First-principles data

DFT-r2SCAN run on MgIr2Ga (Fm-3m) finished: real part of the dielectric function at 633 nm = 3.1, ε_2 at 633 nm = 12